Ge₄₃Se₅₇ glass / r2SCAN+rVV10 (remark: a learned potential made the glass; this method failed its lab check; its conductivities tend to be low) / Allen-Feldman thermal conductivity at 300 K 0.184 W/(m K) / thermal diffusivity at 300 K 0.129 mm²/s
As₁₇Sb₁₃Se₇₀ glass / r2SCAN+rVV10 (remark: a learned potential made the glass) / mean Born charge (As) 1.87 e / mean Born charge (Sb) 3.00 e / mean Born charge (Se) -1.00 e
(SnO₂)₀.₈₃₇(In₂O₃)₀.₁₆₃ glass / r2SCAN+rVV10 (remark: a learned potential made the glass) / harmonic heat capacity (500 K) 0.433 J/(g K) / harmonic heat capacity (600 K) 0.447 J/(g K)
(In₂O₃)₀.₇₁₆(Al₂O₃)₀.₁₁₉(SiO₂)₀.₁₆₅ glass / r2SCAN+rVV10 (remark: a learned potential made the glass) / mean Born charge (Al) 2.75 e / mean Born charge (In) 3.23 e / mean Born charge (O) -2.06 e / mean Born charge (Si) 3.30 e